Compound  Space group  Theory  Absorption onset (α = 1 μm⁻¹) [eV]
Ba8Ti3SiS16  Pm  r²SCAN with independent particles and HSE06's gap, where absorption reaches 1 per μm  3.23